trigonal CsLuNb6Cl18 (P-31c) | r2SCAN | electron mass (in the ab plane) 33 m_e | electron mass (along c) 3.7 m_e
monoclinic Na4CaSi2Se6 (C2) | r2SCAN | electron mass (along b) 0.52 m_e | electron mass (along [101]) 0.57 m_e | electron mass (at 6° from [10−1]) 5.3 m_e